At the LAK on r²SCAN geometries level, an O vacancy holding one H (charge 0; as H on metal; the missing O was bonded to 2 In and 1 Ga; nearest metals In at 2.0 Å, Zn at 2.2 Å, Zn at 2.6 Å, Zn at 2.7 Å and Ga at 2.9 Å) in InGaZnO4 (amorphous, quench rate = 270 K/ps) (remark: not checked against measurements; a learned potential made the glass; it may ionize in a larger cell) shows a root-mean-square width of the entire electron spin resonance spectrum arising from indium, gallium and hydrogen hyperfine interactions of 634.1 mT, a standard deviation of the full EPR spectrum due to In, Ga and H hyperfine splittings excluding the largest-contributing nucleus of 12.4 mT and a spin participation ratio (as a fraction of a cell of about 170 atoms) of 0.030.